formula & space group & system & method & remark & result \\
\hline
titanium aluminide (TiAl) & P4/mmm, no. 123 & L1₀ lattice, pulled along [101], remaining stresses relaxed & r²SCAN & run without spin, though a magnetic state lies lower at the highest stress & energy relative to the unstrained structure at 1% tensile strain 1.1 meV per atom; energy relative to the unstrained structure at 2.5% tensile strain 6.2 meV per atom; energy relative to the unstrained structure at 5% tensile strain 22.1 meV per atom; energy relative to the unstrained structure at 7.5% tensile strain 45.3 meV per atom; energy relative to the unstrained structure at 10% tensile strain 74.0 meV per atom; energy relative to the unstrained structure at 12.5% tensile strain 106.0 meV per atom \\
gas-phase ligand exchange Rh(acac)(cod) + SiH(CH3)3 → RhH(cod) + Si(CH3)3(OC(CH3)(CHC(CH3)(O))) & - & acac: acetylacetonate, cod: 1,5-cyclooctadiene & transition-state theory with Eckart tunneling on r²SCAN-D4//ωB97X-D3(BJ) & not checked against measurements & log10 of the high-pressure-limit rate constant (cm³ molecule⁻¹ s⁻¹) at 100 °C -28.5; log10 of the high-pressure-limit rate constant (cm³ molecule⁻¹ s⁻¹) at 200 °C -25.8; log10 of the high-pressure-limit rate constant (cm³ molecule⁻¹ s⁻¹) at 300 °C -24.0; log10 of the high-pressure-limit rate constant (cm³ molecule⁻¹ s⁻¹) at 400 °C -22.8 \\
polar orthorhombic (Pca21) ZrO2 with Mg on 6.25% of the cation sites and Nb on 12.5% of the cation sites & - & stress-free, one quasi-random Zr26Nb4Mg2O64 cell & HSE06 on r²SCAN+rVV10 geometries & not checked against measurements & calculated band-gap energy (counting any defect levels) 4.42 eV \\
rock salt ZnO with Na on 4.17% of the cation sites and Al on 4.17% of the cation sites & - & stress-free, one quasi-random Zn44Na2Al2O48 cell & PBEsol & the same calculation in r2SCAN+rVV10 missed its lab check & ΔE relative to wurtzite 186.1 meV per formula unit \\
bixbyite indium sesquioxide & Ia-3, no. 206 & Os on the In site (Os_{In}), charge +2, spin 3/2, on the In site with 6 O at a mean 2.18 Å, about S6 symmetry, nucleus: In with 6 O at 2.10 to 2.33 Å, 3.37 Å from the atom with the most spin, mean of 6 alike & HSE06 & the isotropic part lacks core polarization & Fermi contact hyperfine parameter a of ¹¹⁵In 55.1 MHz; b(¹¹⁵In) (A∥ = a + 2b) 2.83 MHz \\
silicon carbide (SiC) & F-43m, no. 216 & shear plane (110), shear direction [001], remaining stresses zero & RPBE & - & shear stress based on instantaneous area at a shear strain γ of 28% 44.9 GPa \\
alpha-quartz germanium oxide & P3121, no. 152 & complex formed by N on the O site and Hf on the Ge site (N_{O}–Hf_{Ge}), lowest-energy configuration for each charge state & HSE06 & the pair may not be bound; not checked against measurements & E(+1/0) - E_VBM 2.14 eV; pressure coefficient of ε(+1/0) − EV 55 meV/GPa; linear pressure coefficient of E_CBM − ε(+1/0) 1 meV/GPa \\
amorphous HfO2 layer between (001)-oriented Ti3AlC electrodes & - & Ti atom (bonded to 1 C at 2.12 Å, 4 Al at 2.80 to 3.05 Å and 4 Ti at 2.90 to 2.93 Å; 2.1 Å from the defect's centre; 4.1 Å into the electrode from the electrode's outer plane) at a C vacancy (2.0 Å into the electrode from the electrode's outer plane) in a stack & LAK ΔSCF on r²SCAN geometries & atoms' shifts narrowly missed their lab check; one small model of the interface; the stack's own moments are left out & Ti 2p core-level shift relative to the same atom in the defect-free structure -0.27 eV \\
AlN(10-10) with every surface Al capped by one OH and every surface N by one H & - & reaction O-H* + ZnEt2 → O-ZnEt* + C2H6 (first ligand exchange), lateral cell size 0.93 nm² & transition-state theory on r²SCAN+rVV10 & this method missed its lab check on barriers & log10 surface reaction rate constant (s⁻¹, from the adsorbed state, 100 °C) 5.0; log10 surface reaction rate constant (s⁻¹, from the adsorbed state, 200 °C) 6.8; log10 surface reaction rate constant (s⁻¹, from the adsorbed state, 300 °C) 8.0; log10 surface reaction rate constant (s⁻¹, from the adsorbed state, 400 °C) 8.8 \\
gas-phase insertion Ru(CH3)Cp(CO)2 + SiF2 → Ru(SiF2CH3)Cp(CO)2 & - & - & transition-state theory with Eckart tunneling on PBE0-D3(BJ)//ωB97X-D3(BJ) & the same calculation in ωB97M-V missed its lab check on rates; one step's saddle wasn't found in DFT; may be far slower at low pressure & log10 of the high-pressure-limit rate constant (cm³ molecule⁻¹ s⁻¹) at 100 °C -23.8; log10 of the high-pressure-limit rate constant (cm³ molecule⁻¹ s⁻¹) at 200 °C -21.9; log10 of the high-pressure-limit rate constant (cm³ molecule⁻¹ s⁻¹) at 300 °C -20.6; log10 of the high-pressure-limit rate constant (cm³ molecule⁻¹ s⁻¹) at 400 °C -19.7 \\
surface reaction of adsorbed Si2H6 with adsorbed I, giving adsorbed SiH3SiH2 and HI, on Si-terminated tetragonal MoSi2(112) carrying 5.6 pre-adsorbed I per nm² & - & lateral cell area: 1.24 nm² & r²SCAN+rVV10//rev-vdW-DF2 & not checked against measurements; the surface itself rearranges; the layer rearranges into a higher form than its reference, and a lower one may exist; the search may have missed a lower arrangement of the layer & ΔEr (each adsorbed species calculated separately) 0.40 eV \\
hafnium orthosilicate (HfSiO4) & I41/amd, no. 141 & complex formed by a H interstitial and Si on the Hf site (H_{i}–Si_{Hf}), lowest-energy configuration for each charge state & r²SCAN & not checked against measurements & min eig(Pij), elastic dipole tensor, q = -1, EF − E_VBM = 0 (positive for expansion) 8.0 eV; middle principal elastic dipole moment at charge -1, Fermi level at VBM (sign convention: positive expands the crystal) 13.7 eV; maximum eigenvalue of the elastic dipole tensor Pij for q = -1 and EF = E_VBM (positive = expansive) 17.6 eV \\
bilayer GaS (parallel orientation) at sliding coordinate 0.5 (0 = AbbA BccB, 1 = AbbA CaaC) & - & strain: -2% biaxial, stacking order: bottom → top, anions: uppercase & rev-vdW-DF2 & not checked against measurements & stacking energy relative to AbbA BccB 12.03 meV per unit cell; distance from the top atomic plane of the lower layer to the bottom atomic plane of the upper layer 3.260 angstrom \\
an N dangling bond (backed by three Ga) near the interface of Si3N4 on GaN(1-100) & - & 1.1 Å into the GaN from interface 2 & TASK & one site in one model; shallow levels aren't counted & preferred charge state in the p-type limit (Fermi level at the GaN VBM) 0.00 e; stable defect charge state at EF = EC of GaN -1 e \\
BSG (Si30B8O72, B:Si = 4:15) & - & one triplet O2 molecule & transition-state theory on PBE0-D3(BJ) on r²SCAN+rVV10 geometries & not checked against measurements; the glass is a bond-switching model; the search can miss sites where the gas takes an electron or reacts; uncertain by an order of magnitude or more; a real film may be far more permeable & log10 of the permeation coefficient in mol/(m·s·Pa) (low-pressure limit, 25 °C, median of 5 cells) -28.1; log10 of the permeation coefficient in mol/(m·s·Pa) (low-pressure limit, 200 °C, median of 5 cells) -23.3; log10 of the permeation coefficient in mol/(m·s·Pa) (low-pressure limit, 400 °C, median of 5 cells) -20.8; log10 of the permeation coefficient in mol/(m·s·Pa) (low-pressure limit, 900 °C, median of 5 cells) -18.1 \\
Q³ α-cristobalite SiO2(101) surface (4.9 SiOH nm⁻²) & - & band of the O-H stretch of hydrogen-bonded OH bonded to Si (the 3rd highest in wavenumber of 3 such; one mode per cell) at the reacting site after the step O-SiMe3* + Sn(NMe2)4 → O-Sn(NMe2)3* + SiMe3(NMe2) (earlier: SiMe3(NMe2) binds at O-H and loses NMe2 as HNMe2), A_cell = 1.6 nm² & PBEsol & the product may have lower forms & bond length averaged over the stretching bonds 1.037 angstrom \\
tungsten (W) & Im-3m, no. 229 & randomly distributed S_W substitutional defects, defect-to-lattice-site ratio 6.0:100 & PBEsol & not fully relaxed & typical S–S NN distance 3.40 angstrom; typical nearest-neighbor distance from S to W 2.42 angstrom; typical W–W NN distance 2.69 angstrom \\
zinc(II) oxide (ZnO) & P63mc, no. 186 & arsenic on the oxygen sublattice at a threading edge dislocation with b = 1/3⟨11-20⟩, Burgers vector 1/3⟨11-20⟩, line along [0001], glide plane (1-100), core structure: 8 ring, one defect per 10.4 Å of line & r²SCAN & not checked against measurements & (+1/-1) transition level above the bulk valence band maximum for the defect at the dislocation core 1.07 eV \\
isolated Na adatom on free-standing 1H-phase monolayer MoS2 with one S vacancy in the top surface, strained biaxially by +6% (tensile) & - & - & r²SCAN+rVV10 & this method missed its lab check & depth of the deepest binding site below the free-atom energy (positive if bound) 2.80 eV; relative energy of the permeation transition state (reference: isolated atom) 0.65 eV; relative energy of the deepest site (zero: Na atom in its bulk) -1.66 eV; transition-state energy for passing through the sheet, relative to bulk Na 1.79 eV; most favourable site energy, adatom on the perfect sheet taken as zero -0.38 eV; energy relative to an adatom on the pristine sheet at the transition state for passing through 3.07 eV \\
hexagonal La2O3 & P-3m1 & Hf on La's site next to N on O's site, in its lowest form at each charge & DD-r²SCAN & not checked against measurements & ΔV_rel (q = +3, EF = EV) 3.0 Å³; relaxation volume in charge state +3 with the Fermi level at the conduction band minimum 4.5 Å³ \\
reaction Rh(EtCp)(CO)2* → Rh(cyclo[C(CHCH3)CHCHCHCH])(CO)2* + H* on Rh(111) precovered with 10.2 O per nm² & - & lateral cell area: 1.57 nm² & harmonic transition-state theory on rev-vdW-DF2 & this method missed its lab check on clean surfaces' barriers; the barrier may be far too high, as the path may not begin at the reactant's lowest pose; may be too fast, as any rise to the separated fragments isn't counted & log10 k_fwd (s⁻¹) at 200 °C -0.6; log10 k_fwd (s⁻¹) at 300 °C 1.8; log10 k_fwd (s⁻¹) at 400 °C 3.5; log10(reaction probability per collision from the gas) at 300 °C, site blocking by the layer ignored 0.0 \\
wurtzite gallium(III) nitride & P63mc, no. 186 & complex formed by a N vacancy and O on the N site (V_{N}–O_{N}), total magnetic moment 1 μB for q = +1 and 0 μB for q = 0 & HISS & such values missed their lab check & vertical photoluminescence energy for electron capture at charge +1 0.20 eV; vertical optical transition energy for electron ionization at q = 0 1.91 eV; Eem for hole capture at q = 0 (vertical, if radiative) 2.15 eV; vertical optical ionization energy, hole to the valence band, initial charge state +1 3.86 eV \\
Nb_4 on single-layer WS2 & - & not reacted with the substrate & PBEsol & the same calculation in r2SCAN+rVV10 missed its lab check & total energy difference, heaped or upright configuration minus flat-lying configuration -0.89 eV \\
pristine Ru(0001) slab & - & band of the antisymmetric Ru-O stretch of O bonded to two Ru (one mode per cell) at the reacting site after the step RuO4 → RuO3* + O*, A_cell = 1.0 nm² & r²SCAN+rVV10 & not checked against measurements; the product may have lower forms & IIR per cell (E ⊥ surface) 1.2 km/mol \\
monoclinic hafnium dioxide & P21/c, no. 14 & complex formed by Mg on the Hf site and Mg on the Hf site (Mg_{Hf}–Mg_{Hf}), lowest-energy configuration for each charge state & r²SCAN & not checked against measurements & ΔV_rel (q = -2, EF = EV) 1.5 Å³; relaxation volume in charge state -2 with the Fermi level at the conduction band minimum -0.2 Å³; change in formation energy per unit tensile biaxial strain in the (001) plane for charge state -2 with the Fermi level at the valence band maximum -31 meV/%; strain derivative of the defect formation energy under uniaxial tension along [100], charge state -2, Fermi level at the VBM -105 meV/% \\
diamond cubic silicon & Fd-3m, no. 227 & complex formed by a H interstitial and an Ag substitutional (H_{i}–Ag_{Si}), charge 0, spin 1, about C3v symmetry, nucleus: Si with 3 Si at 2.32 to 2.33 Å and 1 Ag at 2.44 Å, with the most spin, mean of 3 alike & HSE06 & not fully relaxed; the isotropic part lacks core polarization & ²⁹Si Fermi contact term -44.2 MHz; ²⁹Si anisotropic HFCC A_aniso (A∥ = A_iso + 2A_aniso) -19.0 MHz \\
a shorted capacitor of polar (Pca21) Hf0.5Zr0.5O2 (001) between O-ended IrO2(100) electrodes & - & 8 cation planes thick, ordered alloy, rutile IrO2 strained to fit the film, abrupt single-domain model, polarization counted from cubic fluorite, with 1/2 N added for each outermost cation at its top interface, at the top electrode & r²SCAN+rVV10 & this method missed its lab check; an electrode reconstructed; includes any change in the interface's bonding & change in electron Schottky barrier height on polarization reversal (P away from minus toward the electrode) 0.24 eV; effective screening length of the electrodes 0.027 angstrom \\
aqueous-phase oxidation of Si(OH)3-GeH3 (a model cluster for SiGe) with H2SO5 at the Si-Ge bond & - & microsolvated by 3 additional waters, 1 M etchant with its components preassociated, oxidation via a stepwise route & ωB97M-V/SMD//B3LYP-D4 & this method missed its lab check & electronic energy change on forming the reactant complex from the isolated reactants -46.3 kJ/mol; electronic energy of the first transition structure (Si–O formation accompanied by 2 H transfers) measured from the reactants at infinite separation 11.9 kJ/mol; ΔEel(separated reactants → intermediate adduct) -12.2 kJ/mol; electronic energy of the second transition state relative to the separated reactants (Ge-O forms, Si-Ge breaks, O-O breaks and 2 H transfers) 23.8 kJ/mol; electronic energy of the product complex relative to the isolated reactants -536.0 kJ/mol \\
surface reaction SiI3N(CH3)2(ad) → N(CH3)2(ad) + SiI3(ad) on Si-terminated TiSi2(021) (C49 phase, axis order a < c < b) & - & - & r²SCAN+rVV10//rev-vdW-DF2 & not checked against measurements; the surface itself rearranges; an adsorbate has partly split & ΔEr (each adsorbed species calculated separately) -1.43 eV \\
gas-phase ion-pair formation e⁻ + RuH(hfac)(CO)2 → RuH(CO)2⁺ + hfac⁻ + e⁻ & - & hfac: hexafluoroacetylacetonato & ωB97M-V//ωB97X-D3(BJ) & not checked against measurements & thermodynamic threshold energy at 0 K 8.02 eV \\
amorphous Ga-Zn oxide (Ga:Zn = 2:1) & - & O atom (bonded to 2 Ga and 2 Zn; 3.81 Å from the defect) at an O vacancy with one H 2.6 Å away (charge -1; as H on metal; the missing O was bonded to 3 Ga; the metals nearest to the vacant site are Ga at 1.4 Å, Ga at 1.6 Å, Ga at 2.2 Å, Ga at 3.4 Å and Zn at 3.4 Å) & r²SCAN & not checked against measurements; a learned potential made the glass; metals trap two of the electrons; without the cell's charged background, about 0.2 eV higher per unit of positive charge; with the core hole its sign may differ & O 1s XPS binding energy shift (initial-state approximation) referenced to the mean of all O sites in the defect-free film -0.59 eV; initial-state chemical shift of the O 1s XPS binding energy from the same atom's defect-free value -0.17 eV \\
beta-gallia & C2/m, no. 12 & complex formed by N on the O site and Mg on the Ga site (N_{O}–Mg_{Ga}), charge +3, at a 6-fold site of Ga and a 3-fold site of O, C1 symmetry, local vibrational mode: the highest of 2 & RPBE at r²SCAN's lattice & its lab check passed, but had no case like this & vibrational frequency in the harmonic approximation 1070 cm⁻¹ \\